Calculated properties

| crystal | system | method | remark | result |
|---|---|---|---|---|
| gas-phase reaction Mo(MeCp)(CO)2(NO) + Si(OH)(NH2)3 → Mo(OSi(NH2)3)(CO)2(NO) + MeCpH | second reactant: a molecular model of a silanol on nitride; surface modeled: silicon nitride; MeCpH: 1-methylcyclopentadiene | ωB97X-D3(BJ) | the new group bends back onto the metal, which a surface may not allow | new Mo–O bond length in the first product 2.03 angstrom; MBO(Mo–O) for the new bond in the first product 0.60; q_Mo (Hirshfeld, product 1) 0.48 e |
| transition state of the gas-phase oxygen transfer MoO3 + CO → MoO2 + CO2 | triplet path | ωB97X-D3(BJ) | - | Mo···O separation in the bond undergoing cleavage 2.00 angstrom; Mo–O Mayer BO (bond being broken) 0.71; length of the developing carbon–oxygen bond 1.95 angstrom; Mayer bond order of the forming C-O bond 0.23 |